Calculated properties

Within HSE06 hybrid DFT, monoclinic KCeI₄ [C2/m, no. 12] is found to have a computed layer band gap of 3.67 eV.

orthorhombic Gd₃NpO₄Br₄ [Amm2, no. 38] was studied in HSE06 hybrid DFT, where its computed layer band gap equals 3.26 eV.

monoclinic CdNpCl₆ [C2/m, no. 12] was studied in HSE06 hybrid DFT, where its computed layer band gap equals 3.53 eV.